Computed values

Within HSE06, Hf$_4$Zr$_2$FeAs$_2$ in #38 is found to have an isotropic aggregate V$_S$ of 2.840 km s⁻¹ and an elastic Debye temperature θ$_D$ of 352.2 K.

Cu$_3$AgZn$_2$Si$_2$S$_8$ in #5 was studied in PET-MAD-S 1.6+D3(BJ) (machine-learned potential), where its isotropic aggregate V$_S$ equals 2.537 km s⁻¹ and its elastic Debye temperature θ$_D$ equals 322.1 K.

Co8InGaAl6 in Fmmm was studied in PET-OMat-S (machine-learned potential), where its isotropic aggregate V$_S$ equals 3.397 km s⁻¹ and its elastic Debye temperature θ$_D$ equals 491.1 K.

Within MACE-MPA-0 (machine-learned potential), Ta$_2$TiNb$_3$Mo$_{10}$ in #38 is found to have an isotropic aggregate V$_S$ of 2.767 km s⁻¹ and an elastic Debye temperature θ$_D$ of 364.8 K.

Within PBEsol, La$_8$P$_4$SeS$_2$ in #12 is found to have an isotropic aggregate V$_S$ of 2.667 km s⁻¹ and an elastic Debye temperature θ$_D$ of 292.4 K.

Within SevenNet-0 (machine-learned potential), Fe$_3$AlInSi$_3$ in #2 is found to have an isotropic aggregate V$_S$ of 2.624 km s⁻¹ and an elastic Debye temperature θ$_D$ of 374.1 K.

Ca3PbAg4Bi4 in Cm was studied in MACE-MPA-0 (machine-learned potential), where its isotropic aggregate V$_S$ equals 1.291 km s⁻¹ and its elastic Debye temperature θ$_D$ equals 142.9 K.

Within r²SCAN, Ti$_4$C$_3$O in #221 is found to have an isotropic aggregate V$_S$ of 6.260 km s⁻¹ and an elastic Debye temperature θ$_D$ of 954.6 K.

Within r²SCAN, BaSrZrMnO$_6$ in #216 (remark: not the ground state) is found to have an isotropic aggregate V$_S$ of 4.259 km s⁻¹ and an elastic Debye temperature θ$_D$ of 601.5 K.

Within PET-OMat-S (machine-learned potential), Y4SbP2Bi in P4/mmm is found to have an isotropic aggregate V$_S$ of 2.651 km s⁻¹ and an elastic Debye temperature θ$_D$ of 292.2 K.

VInGa3 in R-3m was studied in MACE-MPA-0 (machine-learned potential), where its isotropic aggregate V$_S$ equals 2.476 km s⁻¹ and its elastic Debye temperature θ$_D$ equals 299.0 K.

Within r²SCAN, SrCa$_3$MgIn$_3$ in #160 is found to have an isotropic aggregate V$_S$ of 2.294 km s⁻¹ and an elastic Debye temperature θ$_D$ of 243.7 K.

Within PET-OMat-S (machine-learned potential), ordered Cs$_{0.5}$Rb$_{0.5}$Na$_2$Ag$_3$P$_2$ in #10 is found to have an isotropic aggregate V$_S$ of 1.400 km s⁻¹ and an elastic Debye temperature θ$_D$ of 160.1 K.

Fe$_3$CoPt$_4$ in #123 was studied in PBEsol, where its isotropic aggregate V$_S$ equals 2.684 km s⁻¹ and its elastic Debye temperature θ$_D$ equals 376.5 K.

Na$_3$Li$_3$ZnNi$_2$O$_6$ in #157 was studied in MACE-MPA-0 (machine-learned potential), where its isotropic aggregate V$_S$ equals 3.196 km s⁻¹ and its elastic Debye temperature θ$_D$ equals 473.3 K.

Within PET-OMAD-S (machine-learned potential), ordered Ba$_{0.5}$Ca$_{0.5}$Sc$_4$Ga$_5$ in #139 is found to have an isotropic aggregate V$_S$ of 2.257 km s⁻¹ and an elastic Debye temperature θ$_D$ of 278.5 K.

Within LC-ωPBE, ordered LiBa$_{0.5}$Sr$_{0.25}$Ca$_{0.25}$Bi in #12 is found to have an isotropic aggregate V$_S$ of 2.120 km s⁻¹ and an elastic Debye temperature θ$_D$ of 225.3 K.

Within PBEsol, Hf$_3$Mn$_2$Fe in #123 is found to have an isotropic aggregate V$_S$ of 2.442 km s⁻¹ and an elastic Debye temperature θ$_D$ of 328.8 K.

Within PET-MAD-S 1.6 (machine-learned potential), Y2Au2Zn2Hg in C2/m is found to have an isotropic aggregate V$_S$ of 1.745 km s⁻¹ and an elastic Debye temperature θ$_D$ of 213.0 K.

Within r²SCAN, Pd$_{10}$ZnAg in #12 is found to have an isotropic aggregate V$_S$ of 1.973 km s⁻¹ and an elastic Debye temperature θ$_D$ of 269.1 K.

La8Sb3As2S3 in C2/m was studied in HSE06, where its isotropic aggregate V$_S$ equals 2.600 km s⁻¹ and its elastic Debye temperature θ$_D$ equals 276.5 K.

Sc4Ga2Ge3O15 in Cc was studied in PBEsol, where its isotropic aggregate V$_S$ equals 3.724 km s⁻¹ and its elastic Debye temperature θ$_D$ equals 540.8 K.

Within PET-OMat-S (machine-learned potential), NbV$_5$IrAu in #25 is found to have an isotropic aggregate V$_S$ of 2.822 km s⁻¹ and an elastic Debye temperature θ$_D$ of 384.1 K.

Within PET-OMat-S (machine-learned potential), ordered Hf$_{0.5}$Zr$_{0.5}$TiTe$_3$ in #6 is found to have an isotropic aggregate V$_S$ of 2.010 km s⁻¹ and an elastic Debye temperature θ$_D$ of 222.3 K.